crystal & space group & case & theory & remark & result & lab value \\
\hline
La$_{2}$Ir$_{4}$Ge$_{3}$Si & C222, #21 & Ge-site Zn (4-fold site), substituted fraction x = 1/9 & PBEsol & - & DOS near E$_{F}$ (about ±0.4 eV) 0.547 states/eV per atom & - \\
antiperovskite Mn$_{4}$N & - & N-site H, substituted fraction x = 1/7 & vdW-DF2 & - & DOS near E$_{F}$ (about ±0.4 eV) 1.545 states/eV per atom; spin polarization around the Fermi energy 18.83 %; net μ$_{spin}$ per cell 74.99 μB; maximum site-projected spin moment 3.334 μB & - \\
thortveitite-type Sc2Ge2O7 & C2/m & (110) surface, 10.3 Å film & TM & - & calculated minimum direct energy gap 3.923 eV & - \\
Sc$_{2}$Pt$_{3}$CuSi$_{4}$ & P-4m2, #115 & neutral vacant Pt site (12-fold site), 40-atom supercell & HSE06 & - & DOS near E$_{F}$ (about ±0.4 eV) 0.344 states/eV per atom & - \\
PdCu$_{4}$ & C2/m, #12 & - & PET-OMat-S (machine-learned potential) & without LO-TO splitting & highest optical phonon frequency at Γ 218 cm-1 & - \\
YZnGe & P63/mmc & - & HSE03 & - & DOS near E$_{F}$ (about ±0.4 eV) 0.191 states/eV per atom & - \\
L12 FePd$_{3}$ & Pm-3m, #221 & (311) surface, t$_{film}$ = 6.9 Å & TM & doubtful: it includes the strain energy of another functional's geometry & surface energy 2.26 J m⁻² & - \\
Al$_{2}$PAs & Pca2$_{1}$, #29 & (100) surface, t$_{film}$ = 10.2 Å & sX-LDA & - & electron affinity (EA) 4.33 eV & - \\
MgRhSb & F-43m, #216 & (110) surface, t$_{film}$ = 6.6 Å & r2SCAN & - & work function Φ 4.28 eV & - \\
AuCuSeS3 & P21/m & - & HSE06 & - & calculated bandgap 1.20 eV & - \\
diamond cubic Si & Fd-3m, #227 & - & HISS & - & calculated minimum direct energy gap 3.714 eV & smallest direct gap = 3.5 eV (approximate value) \\
ScAgAs$_{2}$ & P4/nmm, #129 & (101) surface, t$_{film}$ = 10.7 Å & HSEsol & - & work function Φ 3.37 eV & - \\
Fe$_{8}$Co$_{2}$Si & C2/m, #12 & (100) surface, t$_{film}$ = 13.7 Å & HSE06 & - & magnetic moment per atom 2.43 Bohr magnetons per atom & - \\
SnTe2 & P-3m1 & neutral Te interstitial, 27-atom cell, Te-rich & HSE06 & doubtful: it includes the strain energy of another functional's geometry & E$_{form}$ 2.32 eV & - \\
Co$_{2}$GaSn$_{3}$ & Fmm2, #42 & - & PET-OMat-S (machine-learned potential) & - & B$_{0}$ 104 GPa & - \\
Ir$_{4}$CoAl$_{5}$ & P4/mmm, #123 & (110) surface, t$_{film}$ = 8.4 Å & PBEsol & doubtful & maximum site-projected spin moment 0.187 μB & - \\
β-MoB$_{2}$ & R-3m, #166 & Mo-site Fe, substituted fraction x = 1/8 & r2SCAN & - & a-axis lattice constant 2.996 Å; lattice parameter c 20.73 Å; mean dopant–neighbour distance over the 10 closest atoms 2.308 Å; relative change in mean atomic volume -1.824 % & - \\
Ca3Au9Sn2 & C2/m & Sc substituting for Ca (18-fold site), 1 in 6 & r2SCAN+D3(BJ) & - & DOS near E$_{F}$ (about ±0.4 eV) 0.371 states/eV per atom & - \\
Mg$_{2}$MnI$_{6}$ & P-31m, #162 & - & GW (G0W0 from r2SCAN) & doubtful: the k-points may have missed a band edge, or a crossing of bands & calculated bandgap 4.91 eV & - \\
Mg$_{7}$ReC$_{12}$ & Cm, #8 & large pair separation & r2SCAN & - & a-axis lattice constant 10.46 Å; b-axis lattice constant 14.52 Å; lattice parameter c 8.344 Å; minimum distance between the two rhenium atoms 3.835 Å & - \\
Tl$_{2}$TcFCl$_{5}$ & I4mm, #107 & - & r2SCAN+SOC & - & atomic volume 25.2 Å3/atom & - \\
CdAs$_{4}$ & P2$_{1}$/c, #14 & - & PBEsol & - & DOS near E$_{F}$ (about ±0.4 eV) 0.122 states/eV per atom & - \\
KHS & Cmcm, #63 & (100) surface, t$_{film}$ = 4.6 Å & HSE06 & - & ionisation energy 5.57 eV & - \\
ScCuIn & P-62m & (10-10) surface, 19.0 Å film & r2SCAN & doubtful & DOS near E$_{F}$ (about ±0.2 eV) 0.464 states/eV per atom & - \\
LaFeAl4 & Pmma & Pb substituting for Al (next to 6 Al, 2 Fe and 4 La), 1 in 16 & PBEsol & - & substitutional energy 0.53 eV & - \\
Pd15AuNi8Zn8 & F-43m & - & r2SCAN & - & DOS near E$_{F}$ (about ±0.4 eV) 0.663 states/eV per atom; spin polarization around the Fermi energy -63.53 %; maximum site-projected spin moment 0.833 μB & - \\
MoW$_{2}$Al$_{3}$O$_{12}$ & C2/m, #12 & - & CHGNet 0.3.0 (machine-learned potential) & - & atomic volume 10.6 Å3/atom & - \\
TiRh$_{2}$Al & I4/mmm, #139 & (100) surface, t$_{film}$ = 4.1 Å & LDA & - & calculated bandgap 0.00 eV & - \\
Ga$_{3}$Al$_{3}$N$_{5}$P & Pm, #6 & - & r2SCAN & - & a-axis lattice constant 5.623 Å; b-axis lattice constant 3.257 Å; lattice parameter c 8.005 Å & - \\
CdI$_{2}$ & P-3m1, #164 & atomically thin sheet, 1-layer slab & r2SCAN+D3(BJ) & - & electron affinity (EA) 3.72 eV & - \\
Si3C2Ge & P1 & P substituting for Si (site 1 of 6), 1 in 12 & r2SCAN & - & a-axis lattice constant 3.321 Å; b-axis lattice constant 5.850 Å; lattice parameter c 8.809 Å; mean dopant–neighbour distance over the 3 closest atoms 1.876 Å; relative change in mean atomic volume -0.109 % & - \\
Cu$_{2}$CrSe$_{4}$ & - & Cu-site Bi in a sheet, substituted fraction x = 1/8 & r2SCAN & - & net μ$_{spin}$ per cell 2 μB; maximum site-projected spin moment 1.593 μB & - \\